DFT results

[PET-OMAD-S (machine-learned potential)] TiAl₃C₃ (P6₃/mmc): volume = 10.9 Å³ per atom
[PET-MAD-S 1.6 (machine-learned potential)] VWMoSi₆ (Fmm2), +6.75% shear strain between [100] and [010]: energy relative to the unstrained cell = 38.89 meV/atom, shear stress = 13.92 GPa